Computed values

| Formula | Space group | System | Theory | Result |
|---|---|---|---|---|
| K2MgCl2I2 | I4/mmm | at 1.5 GPa | r2SCAN meta-GGA | shear modulus (Hill average) 13.44 GPa; Young's modulus (Hill average) 34.79 GPa; elastic constant C11 53.70 GPa; elastic constant C12 22.00 GPa; elastic constant C13 14.06 GPa |
| K2PbAs2 (potassium lead arsenide) | Ibam, #72 | - | DFT (PBEsol) | shear modulus (Hill average) 4.85 GPa; Young's modulus (Hill average) 13.41 GPa; Poisson's ratio (Hill average) 0.381; longitudinal speed of sound in a polycrystal 2.471 km/s; transverse speed of sound in a polycrystal 1.082 km/s |
| CaMg2S3 (calcium magnesium sulfide) | C2/m, #12 | - | PET-OMAD-S (machine-learned potential) | shear modulus (Hill average) 44.49 GPa; Young's modulus (Hill average) 109.7 GPa; highest zone-centre vibration of the computed cell 324.2 cm⁻¹; energy relative to the Immm order -8.703 meV/atom; Poisson's ratio (Hill average) 0.233; longitudinal speed of sound in a polycrystal 6.885 km/s |
| CaAu3Ga | I4mm | - | MACE-MPA-0 (machine-learned potential) | shear modulus (Hill average) 6.81 GPa; Young's modulus (Hill average) 19.78 GPa; elastic constant C11 67.90 GPa; elastic constant C12 64.36 GPa; elastic constant C13 74.79 GPa; elastic constant C33 111.5 GPa |